First-principles data

According to r2SCAN, Hf9 Os4 Si1 in P6_3/mmc has a F2 uptake by weight in the first reaction step of 9.5 %.